Crystal, Symmetry, Theory, V/N [A^3/atom]
CuPtAsS3, P21, r2SCAN meta-GGA, 17.0